Simulation summary

Ag2HgGeSeS3 [Cm] was studied in evGW0 from r2SCAN, where its minimum direct band gap (evGW0) equals 1.21 eV.
Within evGW0 from r2SCAN, MgO3Zr [R-3, No. 148] is found to have a minimum direct band gap (evGW0) of 7.36 eV.
Li5S4Y [C2/m, No. 12] was studied in evGW0 from r2SCAN, where its minimum direct band gap (evGW0) equals 4.67 eV.
Within evGW0 from r2SCAN, tilasite (AsCaFMgO4) is found to have a minimum direct band gap (evGW0) of 8.20 eV.
Se4SrY2 [Pnma, No. 62] was studied in evGW0 from r2SCAN, where its minimum direct band gap (evGW0) equals 3.06 eV.
Within evGW0 from r2SCAN, Ga2GeTe [I-42d, No. 122] is found to have a minimum direct band gap (evGW0) of 1.14 eV.
Within evGW0 from r2SCAN, O3SrZn2 [Pmn2_1, No. 31] is found to have a minimum direct band gap (evGW0) of 4.07 eV.
Within evGW0 from r2SCAN, Ga3N4Y [Cm, No. 8] is found to have a minimum direct band gap (evGW0) of 3.02 eV.
CaN2Zr [R-3m, No. 166] was studied in evGW0 from r2SCAN, where its minimum direct band gap (evGW0) equals 2.26 eV.